First-principles data

wurtzite GaSb [P63mc], (10-12) surface / r2SCAN+rVV10 (remark: may be polar) / E_surf 0.82 J/m2
Rb2WO2F4 [P-1] / r²SCAN / average volume per atom 16.8 Å^3/atom